Calculated properties

crystal & symmetry & case & theory & remark & result \\
\hline
As2Se3 & C2/m & Co substituting for As (3-fold site), 1 in 12 & BEEF-vdW & - & substitution energy 0.6 eV \\
ScPdNiSi3 & C2/m, monoclinic & palladium-site indium (In_Pd), 1 in 8 & MACE-MPA-0 (machine-learned potential) & - & substitution energy 1.7 eV \\
W5Mo & C2/m & (100) surface, 4.7 Å film & optB88-vdW & - & density of states within about 0.2 eV of the Fermi level 1.621 states/eV per atom \\
LaNi2Si2 & P4/nmm, tetragonal & neutral silicon-on-nickel antisite (Si_Ni) (4-fold site), 30-atom cell, from the pure elements & HSE06 & doubtful: it includes the strain energy of another functional's geometry & defect formation energy -0.2 eV \\